First-principles data

Within PBEsol on HSE06 geometries, Cl on C's site next to Ti on Si's site in 4H-SiC in P63mc (4H polytype, charge +1, spin 1, on the quasi-cubic site of C and the quasi-cubic site of Si, about Cs symmetry, nucleus: Si with 4 C at 1.88 to 1.90 Å, 5.68 Å from the atom with the most spin) (remark: the ground state is unsure) is found to have a site spin magnetisation (Voronoi-cell integration) of 0.020 electrons. A pair made of a silicon-for-hafnium substitution and a niobium-for-hafnium substitution in monoclinic HfO2 in P2_1/c, #14 (charge 0, spin 1/2, about C1 symmetry, nucleus: Nb with 7 O at 2.01 to 2.27 Å, part of the defect and with the most spin) was studied in DD-PBE0 on HSE06 geometries, where its site spin magnetisation (Voronoi-cell integration) equals 0.761 electrons.